First-principles data

Crystal  Symmetry  Case  Method  Result
Hg3SnH4  P-1  Sn-119 Mossbauer data  r²SCAN  Sn Mössbauer isomer shift with respect to CaSnO3 or SnO2 2.83 mm/s; Sn Mössbauer ΔEQ -0.67 mm/s; main component Vzz of the EFG tensor at Sn 7.82 ×10²¹ V/m²; Sn-site field-gradient asymmetry parameter 0.42
Au8ZnSn2  C2/m  Sn-119 Mossbauer data  r²SCAN  Sn Mössbauer isomer shift with respect to CaSnO3 or SnO2 2.43 mm/s; Sn Mössbauer ΔEQ -0.43 mm/s; main component Vzz of the EFG tensor at Sn 4.67 ×10²¹ V/m²; Sn-site field-gradient asymmetry parameter 0.87
Ba8PdSn2  C2/m  119Sn Mössbauer spectrum  r²SCAN  Sn Mössbauer isomer shift with respect to CaSnO3 or SnO2 1.94 mm/s; Sn Mössbauer ΔEQ -0.55 mm/s; main component Vzz of the EFG tensor at Sn 6.08 ×10²¹ V/m²
Tl2CdSnS4  I-42m  119Sn Mössbauer spectrum  r²SCAN+rVV10  Sn Mössbauer isomer shift with respect to CaSnO3 or SnO2 1.35 mm/s; Sn Mössbauer ΔEQ 0.30 mm/s; main component Vzz of the EFG tensor at Sn -3.62 ×10²¹ V/m²; Sn-site field-gradient asymmetry parameter 0.00
Au4SnSb  F-43m  Sn-119 Mossbauer data  r²SCAN  Sn Mössbauer isomer shift with respect to CaSnO3 or SnO2 3.30 mm/s; Sn Mössbauer ΔEQ 0.00 mm/s
ZnSnTeO6  P321  Sn-119 Mossbauer data  r²SCAN  Sn Mössbauer isomer shift with respect to CaSnO3 or SnO2 0.09 mm/s; Sn Mössbauer ΔEQ 0.31 mm/s; main component Vzz of the EFG tensor at Sn -3.71 ×10²¹ V/m²; Sn-site field-gradient asymmetry parameter 0.03
BaPd3Sn  Imma  119Sn Mössbauer spectrum  r²SCAN  Sn Mössbauer isomer shift with respect to CaSnO3 or SnO2 1.71 mm/s; Sn Mössbauer ΔEQ 1.52 mm/s; main component Vzz of the EFG tensor at Sn -18.3 ×10²¹ V/m²; Sn-site field-gradient asymmetry parameter 0.20
LaAg2GaSn  P4/nmm  Sn-119 Mossbauer data  r²SCAN  Sn Mössbauer isomer shift with respect to CaSnO3 or SnO2 1.82 mm/s; Sn Mössbauer ΔEQ -0.46 mm/s; main component Vzz of the EFG tensor at Sn 5.51 ×10²¹ V/m²; Sn-site field-gradient asymmetry parameter 0.00
L12 Ni3Sn  -  Sn-119 Mossbauer data  r²SCAN  Sn Mössbauer isomer shift with respect to CaSnO3 or SnO2 1.41 mm/s; Sn Mössbauer ΔEQ 0.00 mm/s
ZrSnO4  C2/c  Sn-119 Mossbauer data  r²SCAN  Sn Mössbauer isomer shift with respect to CaSnO3 or SnO2 0.19 mm/s; Sn Mössbauer ΔEQ 0.75 mm/s; main component Vzz of the EFG tensor at Sn -8.99 ×10²¹ V/m²; Sn-site field-gradient asymmetry parameter 0.19
YNi4Sn12  Im-3  Sn-119 Mossbauer data  r²SCAN  Sn Mössbauer isomer shift with respect to CaSnO3 or SnO2 2.22 mm/s; Sn Mössbauer ΔEQ 1.19 mm/s; main component Vzz of the EFG tensor at Sn -13.4 ×10²¹ V/m²; Sn-site field-gradient asymmetry parameter 0.66
CaYRh4Sn2  P-6m2  Sn-119 Mossbauer data  r²SCAN  Sn Mössbauer isomer shift with respect to CaSnO3 or SnO2 1.62 mm/s; Sn Mössbauer ΔEQ -1.35 mm/s; main component Vzz of the EFG tensor at Sn 16.3 ×10²¹ V/m²; Sn-site field-gradient asymmetry parameter 0.00
BaSn2O3  Imma  Sn-119 Mossbauer data  r²SCAN  Sn Mössbauer isomer shift with respect to CaSnO3 or SnO2 2.35 mm/s; Sn Mössbauer ΔEQ 2.22 mm/s; main component Vzz of the EFG tensor at Sn -26.4 ×10²¹ V/m²; Sn-site field-gradient asymmetry parameter 0.30
tin(II) hydroxychloride  C2/m  Sn-119 Mossbauer data  r²SCAN+rVV10  Sn Mössbauer isomer shift with respect to CaSnO3 or SnO2 3.75 mm/s; Sn Mössbauer ΔEQ 1.44 mm/s; main component Vzz of the EFG tensor at Sn -17.2 ×10²¹ V/m²; Sn-site field-gradient asymmetry parameter 0.28
CoSn2  Fm-3m  119Sn Mössbauer spectrum  r²SCAN  Sn Mössbauer isomer shift with respect to CaSnO3 or SnO2 1.74 mm/s; Sn Mössbauer ΔEQ 0.00 mm/s
Y3Ir2PtIn2Sn  Amm2  Sn-119 Mossbauer data  r²SCAN  Sn Mössbauer isomer shift with respect to CaSnO3 or SnO2 1.66 mm/s; Sn Mössbauer ΔEQ 0.66 mm/s; main component Vzz of the EFG tensor at Sn -7.33 ×10²¹ V/m²; Sn-site field-gradient asymmetry parameter 0.72
AgAu5Sn  C2/c  Sn-119 Mossbauer data  r²SCAN  Sn Mössbauer isomer shift with respect to CaSnO3 or SnO2 2.12 mm/s; Sn Mössbauer ΔEQ 0.93 mm/s; main component Vzz of the EFG tensor at Sn -11.2 ×10²¹ V/m²; Sn-site field-gradient asymmetry parameter 0.17
CaMgSnO4  Imma  Sn-119 Mossbauer data  r²SCAN  Sn Mössbauer isomer shift with respect to CaSnO3 or SnO2 0.22 mm/s; Sn Mössbauer ΔEQ 1.11 mm/s; main component Vzz of the EFG tensor at Sn -12.5 ×10²¹ V/m²; Sn-site field-gradient asymmetry parameter 0.64
Zn2SnSiP4  I-4  119Sn Mössbauer spectrum  r²SCAN  Sn Mössbauer isomer shift with respect to CaSnO3 or SnO2 1.63 mm/s; Sn Mössbauer ΔEQ 0.11 mm/s; main component Vzz of the EFG tensor at Sn -1.27 ×10²¹ V/m²; Sn-site field-gradient asymmetry parameter 0.00
RbMgSnTe3  P21/m  119Sn Mössbauer spectrum  r²SCAN+rVV10  Sn Mössbauer isomer shift with respect to CaSnO3 or SnO2 2.80 mm/s; Sn Mössbauer ΔEQ -0.11 mm/s; main component Vzz of the EFG tensor at Sn 1.28 ×10²¹ V/m²; Sn-site field-gradient asymmetry parameter 0.19
La3Ni2Sn2  Immm  Sn-119 Mossbauer data  r²SCAN  Sn Mössbauer isomer shift with respect to CaSnO3 or SnO2 1.83 mm/s; Sn Mössbauer ΔEQ 0.66 mm/s; main component Vzz of the EFG tensor at Sn -7.90 ×10²¹ V/m²; Sn-site field-gradient asymmetry parameter 0.28
SnIr2S5  P2/m  Sn-119 Mossbauer data  r²SCAN+rVV10  Sn Mössbauer isomer shift with respect to CaSnO3 or SnO2 1.69 mm/s; Sn Mössbauer ΔEQ 1.54 mm/s; main component Vzz of the EFG tensor at Sn -17.5 ×10²¹ V/m²; Sn-site field-gradient asymmetry parameter 0.61
Sc4Rh7Sn6  Im-3m  Sn-119 Mossbauer data  r²SCAN  Sn Mössbauer isomer shift with respect to CaSnO3 or SnO2 1.61 mm/s; Sn Mössbauer ΔEQ -0.04 mm/s; main component Vzz of the EFG tensor at Sn 0.48 ×10²¹ V/m²; Sn-site field-gradient asymmetry parameter 0.00
LaRhPdSn  P-6m2  Sn-119 Mossbauer data  r²SCAN  Sn Mössbauer isomer shift with respect to CaSnO3 or SnO2 1.66 mm/s; Sn Mössbauer ΔEQ -1.39 mm/s; main component Vzz of the EFG tensor at Sn 16.8 ×10²¹ V/m²; Sn-site field-gradient asymmetry parameter 0.00